DFT results

Task: estimate the r²SCAN molecular dynamics result for one impact of a neutral 4 eV Xe atom on bare Pt(111) slab (incident axis tilted 45° from the surface normal, two top-layer Pt atoms 0.97 and 1.34 Å off axis, slab T = 0 K, at the time step of largest force on the projectile) (remark: one trajectory, not a mean).
Answer: instantaneous force on the projectile 4.6 eV/Å, nearest-neighbour projectile–Pt separation dNN 2.40 Å, depth of the impinging particle referenced to the topmost atom of the host (positive downwards) -1.98 Å and Ek(projectile) 1.92 eV